Simulation summary

## vacuum-separated ZrO2 (011) slab containing 8 cation planes and constructed from the non-centrosymmetric orthorhombic structure (space group Pca2_1), biaxially strained by -3%, bare surfaces, polar axis [001], surface polarity assigned as cut
r2SCAN+rVV10 results
remark: not checked against measurements; the film left that phase as it relaxed, and what it became depends on the search
cation interlayer distance d_1,2, counted from the positive polar face: 1.241 Å
cation interlayer distance d_2,3, counted from the positive polar face: 2.483 Å
cation interlayer distance d_3,4, counted from the positive polar face: 1.397 Å
cation interlayer distance d_4,5, counted from the positive polar face: 2.370 Å
cation interlayer distance d_5,6, counted from the positive polar face: 1.395 Å
cation interlayer distance d_6,7, counted from the positive polar face: 2.482 Å

## vacuum-separated HfO2 (111) slab containing 8 cation planes and constructed from the non-centrosymmetric orthorhombic structure (space group Pca2_1), polar direction c, 45 Å² surface cell with 1 F⁻ attached to the positive face and 1 O exchanged for F on the negative face
r2SCAN+rVV10 results
remark: not checked against measurements
cation interlayer distance d_1,2, counted from the positive polar face: 2.942 Å
cation interlayer distance d_2,3, counted from the positive polar face: 2.937 Å
cation interlayer distance d_3,4, counted from the positive polar face: 2.939 Å
cation interlayer distance d_4,5, counted from the positive polar face: 2.939 Å
cation interlayer distance d_5,6, counted from the positive polar face: 2.939 Å
cation interlayer distance d_6,7, counted from the positive polar face: 2.944 Å

## free-standing (100) slab of tetragonal (P42/nmc) Hf0.5Zr0.5O2 with 8 cation layers, Miller indices referred to a 3.6 × 3.6 × 5.2 Å cell, alternating Hf and Zr planes, 5 H2O adsorbed per 37 Å² cell on each surface
r2SCAN+rVV10 results
remark: not checked against measurements; some molecules are loosely bound and turn easily; sensitive to the arrangement of H
distance between cation planes 1 and 2, counting from the side with the higher vacuum potential: 1.619 Å
distance between cation planes 2 and 3, counting from the side with the higher vacuum potential: 1.900 Å
distance between cation planes 3 and 4, counting from the side with the higher vacuum potential: 1.710 Å
distance between cation planes 4 and 5, counting from the side with the higher vacuum potential: 1.875 Å
distance between cation planes 5 and 6, counting from the side with the higher vacuum potential: 1.681 Å
distance between cation planes 6 and 7, counting from the side with the higher vacuum potential: 2.008 Å

## a free-standing (11-20) film of 10 cation layers cut from wurtzite (P63mc) ZnO, with 3 HF taken up on each face per 29 Å² cell
r2SCAN+rVV10 results
remark: not checked against measurements
mean interplanar spacing of cation planes 1 and 2 over both film surfaces, indexed from each surface inwards: 1.805 Å
mean interplanar spacing of cation planes 2 and 3 over both film surfaces, indexed from each surface inwards: 1.558 Å
mean interplanar spacing of cation planes 3 and 4 over both film surfaces, indexed from each surface inwards: 1.647 Å
mean interplanar spacing of cation planes 4 and 5 over both film surfaces, indexed from each surface inwards: 1.596 Å
mean interplanar spacing of cation planes 5 and 6 over both film surfaces, indexed from each surface inwards: 1.631 Å